Calculated properties

formula, case, functional, remark, "E_rxn to the isolated products, best site sampled [eV]"
otherwise hydrogen-covered silicon (001)-(2×1) surface, "reaction SiH2CH3* + H* → SiH2* + CH4(g) (elimination from an adsorbed fragment; the group's CH3 leaves with the other site's H) at neighbouring atoms of two dimers in one row (Ge-SiH2CH3 and Ge-H), 2.36 nm² cell", RPBE//r2SCAN+rVV10, not checked against measurements, 0.48